PET-OMat-S (machine-learned potential) predicts that HgPb2Mg3S6 (space group P3m1) (remark: without LO-TO splitting) has a maximum zone-center phonon frequency (no LO-TO splitting) of 336 cm^-1.
HSE06 hybrid DFT predicts that SrCaMgAsBi (space group Cmc2_1) (fixed SrCaMgAsSb cell) has a calculated E_g (direct) of 1.427 eV.